Computed values

r2SCAN+rVV10 gives BaGd2Se4 in Pnma a conduction-band effective mass along b of 0.30 m_0, an electron m* (∥ c) of 0.68 m_0 and an electron mass parallel to the a-axis of 1.2 m_0. r2SCAN predicts that MnIr3 in Pm-3m has a N(E_F) of 0.95 per eV per atom. r2SCAN+rVV10 gives rhombohedral yttrium indium telluride YInTe2 in R3m a Te 5p orbital occupancy per atom of 4.5 and an occupied Te 5p band center relative to the valence band maximum of -3.15 eV. r2SCAN+rVV10 predicts that RbAg2TaTe4 in Ama2 has a mean atomic volume of 35 Å^3/atom.